r2SCAN gives an O atom (bonded to 4 In; 3.57 Å from the defect) at an O vacancy (charge 0; the missing O was bonded to 4 In; nearest metals In at 2.0 Å, In at 2.1 Å, In at 2.3 Å, In at 2.8 Å and In at 3.4 Å) in In₂O₃ with an amorphous structure (remark: such values missed their lab check; a learned potential made the glass; the structure isn't a minimum in HSE06; it may ionize in a larger cell) a ¹⁷O quadrupolar coupling constant C_Q of -1.78 MHz and a η_Q of 0.57.